- the reaction C2H5* → CH3* + CH2* on Mo(110): rev-vdW-DF2 (remark: not checked against measurements) reaction energy (each species adsorbed separately) -0.38 eV
- a shorted capacitor of tetragonal (P4mm) BaTiO3 (001) between Pt(001) electrodes, 17 cation planes thick, ending in BaO, at -2% biaxial strain, fcc Pt strained to fit the film, abrupt single-domain model: TASK on r2SCAN+rVV10 geometries (remark: the same calculation in r2SCAN+rVV10 missed its lab check; includes any change in the interface's bonding) change in the electron barrier on polarization switching (pointing away from the electrode minus toward it) -0.49 eV
- α-GeSe [Pnma], S on Se's site: r2SCAN+rVV10 with HSE06 band edges only stable charge 0.00 e
- a-InGaZnO4 (cooling rate 3 K/ps), 12 O atoms (those within 4 Å of the defect) at an O vacancy (charge 0; the missing O was bonded to 3 Ga; nearest metals Ga at 1.7 Å, Ga at 1.9 Å, Ga at 2.4 Å, Ga at 2.8 Å and Zn at 3.3 Å): r²SCAN (remark: not checked against measurements; a learned potential made the glass) mean initial-state O 1s binding-energy shift (relative to the same atoms without the defect) 0.02 eV
- gas-phase dissociation InMe(NH2) → InMe + NH2: r2SCAN-D4//ωB97X-D3(BJ) (remark: not checked against measurements) bond dissociation energy at 0 K 1.67 eV
- Ti(NH3)Cl3 on the N/Ti-terminated (100) surface of TiN: rev-vdW-DF2 net Bader charge on the adsorbate -0.39 e, work function change on adsorption (one adsorbate per 1.07 nm²) 0.31 eV, highest harmonic wavenumber of the adsorbate 3411 cm-1
- splitting of the Si–N linkage of Si(OSiH3)2(OH)-NHSiH3 (a molecular model of silicon oxynitride) by a molecule of HF in aqueous media, with 3 extra explicit water molecules and 1 M etchant, via an associative route: ωB97M-V/SMD//B3LYP-D4 (remark: this method missed its lab check) Gibbs energy of the reactant complex relative to the separated reactants (25 °C) 28.8 kJ/mol, Gibbs energy of the first transition state relative to the separated reactants (Si-F forms and H transfer, 25 °C) 54.0 kJ/mol, Gibbs energy of the first intermediate relative to the separated reactants (adduct, 25 °C) 47.6 kJ/mol, Gibbs energy of the second intermediate relative to the separated reactants (adduct, 25 °C) -3.0 kJ/mol, Gibbs energy of the third transition state relative to the separated reactants (Si-N breaks, 25 °C) 0.5 kJ/mol, Gibbs energy of the product complex relative to the separated reactants (25 °C) -16.4 kJ/mol
- isolated W atom on substrate-free 1T-TiS2 single layer with a cross-layer S vacancy pair on nearest-neighbour top and bottom sites: rev-vdW-DF2 on r2SCAN+rVV10 geometries (remark: not checked against measurements; the empty opening is metastable; a trap on the path costs more to leave; assumes that the spin changes freely) barrier to pass through the sheet from where it lands 1.11 eV
- bare MgO (100) substrate, C atom (bonded to 3 H and C; one of 2 alike) of intact adsorbed acetylacetone (enol), adsorbate coverage of 0.71 per nm²: r2SCAN ΔSCF on r2SCAN+rVV10 geometries (remark: at best metastable, as a reacted form is lower) core-level C 1s binding energy (from the vacuum level of the adsorbate-free surface, calibrated to one measured line) 290.46 eV
- β-trisilicon tetranitride, Pd_Si, μ_tot(q = -2) = 2 μB, μ_tot(q = -3) = 1 μB: HSE06 + one-dimensional multiphonon theory (remark: one vibration describes it poorly; from an extrapolated curve; other routes probably dominate; such values missed their lab check badly, and real capture can be far faster) direct multiphonon capture cross-section at 300 K (hole capture at charge -3) 9.5e-24 cm², direct multiphonon capture cross-section at 150 K (hole capture at charge -3) 5.2e-24 cm², direct multiphonon capture cross-section at 450 K (hole capture at charge -3) 2.6e-23 cm², direct multiphonon capture coefficient at 300 K (hole capture at charge -3) 1.1e-16 cm³/s, activation energy of the capture cross-section near 300 K (hole capture at charge -3) 0.05 eV
- amorphous TiO2 with 4.1 OH per nm², HfCl4 adsorbed, 1.46 nm² cell: HSE06-D3(BJ)//r2SCAN+rVV10 (remark: not checked against measurements; one patch of a glass that a learned potential made) molecular adsorption energy (negative if bound) -2.34 eV
- wurtzite AlN with Gd on 16.7% of the cation sites, (0001) film at 0% biaxial strain, one quasi-random Al40Gd8N48 cell: r²SCAN (remark: not checked against measurements) longitudinal sound speed along c at open circuit 8.49 km/s